{"formula": "ordered Rb1.5K0.5SnI6", "sg": "P1", "xc": "r2SCAN", "remark": "doubtful", "directionally averaged hole effective mass (harmonic mean) [m_e]": 1.626}
{"formula": "RbZnP", "sg": "P-6m2", "xc": "r2SCAN", "directionally averaged hole effective mass (harmonic mean) [m_e]": 0.258}
{"formula": "MgMoO4", "sg": "P4/nbm", "xc": "r2SCAN", "directionally averaged hole effective mass (harmonic mean) [m_e]": 2.537}
{"formula": "GeSeTe", "sg": "I212121", "xc": "HLE16", "remark": "doubtful", "directionally averaged hole effective mass (harmonic mean) [m_e]": 2.006}
{"formula": "YAgOSe", "sg": "R-3m", "xc": "TASK", "directionally averaged hole effective mass (harmonic mean) [m_e]": 1.051}
{"formula": "CaPb2O2Cl2", "sg": "C2/m", "case": "sheet, 2 layers", "xc": "r2SCAN+rVV10", "remark": "doubtful", "directionally averaged hole effective mass (harmonic mean) [m_e]": 5.862}
{"formula": "LiGaS2", "sg": "I-42d", "xc": "HSEsol", "directionally averaged hole effective mass (harmonic mean) [m_e]": 0.574}
{"formula": "ScGa11Ge6O30", "sg": "P1", "xc": "r2SCAN+rVV10", "remark": "doubtful", "directionally averaged hole effective mass (harmonic mean) [m_e]": 2.118}
{"formula": "SrCuInSe3", "sg": "P21/m", "xc": "HISS+SOC", "remark": "doubtful", "directionally averaged hole effective mass (harmonic mean) [m_e]": 0.661}
{"formula": "AlGa2Se3", "sg": "P-1", "xc": "r2SCAN+D3(BJ)", "directionally averaged hole effective mass (harmonic mean) [m_e]": 0.370, "modulus of rigidity (Hill average) [GPa]": 18.99, "modulus of elasticity (Hill average) [GPa]": 47.27, "E_mix (ref. GaSe and AlSe, both R-3m) [meV/atom]": -13.96, "ν_H": 0.245}
{"formula": "ScIn2CrO6", "sg": "R3", "xc": "mBJ", "remark": "doubtful", "directionally averaged hole effective mass (harmonic mean) [m_e]": 3.944}
{"formula": "TlO3Cl", "sg": "R3m", "xc": "r2SCAN", "remark": "doubtful", "directionally averaged hole effective mass (harmonic mean) [m_e]": 3.244}
{"formula": "Ba5Bi2O2", "sg": "C2/m", "xc": "r2SCAN", "remark": "doubtful", "directionally averaged hole effective mass (harmonic mean) [m_e]": 1.254}
{"formula": "LaAt3", "sg": "Cmcm", "case": "2D sheet, 2-layer", "xc": "rVV10", "directionally averaged hole effective mass (harmonic mean) [m_e]": 0.349}
{"formula": "In6Al3GaP4As6", "sg": "Pm", "xc": "r2SCAN", "directionally averaged hole effective mass (harmonic mean) [m_e]": 0.170, "E_mix (ref. In3Ga2P2As3 and In3Al2P2As3, both R3m) [meV/atom]": -1.930}
{"formula": "Ca3SiO4Br2", "sg": "P-1", "xc": "GAM", "remark": "doubtful", "directionally averaged hole effective mass (harmonic mean) [m_e]": 1.419}
{"formula": "FrNaS", "sg": "Cmcm", "xc": "TASK", "remark": "doubtful", "directionally averaged hole effective mass (harmonic mean) [m_e]": 1.443}
{"formula": "Fr3HBr2", "sg": "P-3m1", "xc": "PBEsol", "remark": "doubtful", "directionally averaged hole effective mass (harmonic mean) [m_e]": 5.329}
{"formula": "Cs2SrGe2Se4", "sg": "C2/m", "xc": "revTPSS", "directionally averaged hole effective mass (harmonic mean) [m_e]": 0.566}
{"formula": "In2Al3P2As3", "sg": "Imm2", "xc": "r2SCAN+D4", "directionally averaged hole effective mass (harmonic mean) [m_e]": 0.263}
{"formula": "AgBC4P4", "sg": "P-43m", "xc": "LDA", "remark": "doubtful", "directionally averaged hole effective mass (harmonic mean) [m_e]": 2.200}
{"formula": "SrSn2Te3", "sg": "Pmc2_1", "xc": "BEEF-vdW", "remark": "doubtful", "directionally averaged hole effective mass (harmonic mean) [m_e]": 0.321}
{"formula": "Rb2SrZn2Se2S2", "sg": "Cm", "xc": "HLE16", "remark": "doubtful", "directionally averaged hole effective mass (harmonic mean) [m_e]": 1.398}
{"formula": "WMo2S6", "sg": "Cm", "case": "2D sheet, 2-layer", "xc": "rVV10", "directionally averaged hole effective mass (harmonic mean) [m_e]": 1.124}